According to transition-state theory on r2SCAN+rVV10 (no better than guessing on published processes), the initial uptake of (1-ethyl-1,4-cyclohexadiene)(ethylbenzene)ruthenium with no inhibitor on clean (110) surface of molybdenum in comparison with amorphous SiO₂ bearing 4.1 OH per square nanometer (10 Pa precursor partial pressure) (remark: this method missed its lab check on sticking probabilities; first steps on ideal surfaces, not a film's selectivity; one patch of a glass that a learned potential made; the limits are for a further step that takes 1 s or no time; the reference surface relaxed to a lower form; the slab has a lower form; this approach missed its lab check on selectivity; uptake on Mo(110) may be too high; uptake on SiO2 is rough) has a lower limit of log10 r_uptake(Mo(110)) − log10 r_uptake(SiO₂) at 150 °C of 0.0, a lower limit of log10 r_uptake(Mo(110)) − log10 r_uptake(SiO₂) at 250 °C of 0.2, a lower limit of log10 r_uptake(Mo(110)) − log10 r_uptake(SiO₂) at 350 °C of 0.9, an upper bound for the uptake rate on Mo(110) relative to that on SiO₂, as log10, at 150 °C of 4.4, an upper bound for the uptake rate on Mo(110) relative to that on SiO₂, as log10, at 250 °C of 7.4 and an upper bound for the uptake rate on Mo(110) relative to that on SiO₂, as log10, at 350 °C of 8.5.